compound & symmetry & system & functional & remark & result \\
\hline
ScPtCu2 intermetallic & P4/mmm & - & SevenNet-0 (machine-learned potential) & doubtful: it relaxed to a cell whose proportions differ from the given one's by over 8% & stiffness matrix element C44 37.91 GPa; Poisson's ratio (Hill) 0.367; aggregate compressional wave velocity VP 3.869 km s⁻¹; isotropic aggregate VS 1.773 km s⁻¹; elastic-constant Debye temperature TD 241.8 K \\
vacancy-ordered double perovskite K2SnCl6 & Fm-3m & - & LAK & - & conduction-band effective mass 0.46 m_e \\
Zr6FeCd5 intermetallic & Immm & under an applied pressure of 2 GPa & DFT-LDA & - & N(E) within ~0.4 eV of EF 0.823 states/eV per atom \\
NiSe2 (nickel selenide) & P63/mmc & - & HSE06 hybrid DFT & - & theoretical band gap 0.00 eV \\
Pb3Ge3S2Se4 & P-3m1 & - & PET-OMat-S (machine-learned potential) & - & Hill shear modulus 28.36 GPa; E_Hill 71.67 GPa; stiffness matrix element C11 84.77 GPa; stiffness matrix element C12 24.09 GPa; stiffness matrix element C13 40.15 GPa; stiffness matrix element C33 77.36 GPa \\
wolframite-type NiMoO4 & - & - & DFT (PBEsol) & - & volume 10.2 A^3/atom \\
Sc2MnPt9 & I4/mmm & I4/mmm order with 56% unlike pairs & r2SCAN meta-GGA & - & N(E) within ~0.4 eV of EF 0.674 states/eV per atom; spin polarization near EF 7.90 %; maximum atom-resolved spin moment 4.218 μB; ΔE relative to the P4/mmm configuration 1.992 meV atom⁻¹ \\
Mg3LaZr2 intermetallic & P4/mmm & - & DFT-LDA & doubtful: it includes the strain energy of another functional's geometry & ΔEf 0.08 eV/atom \\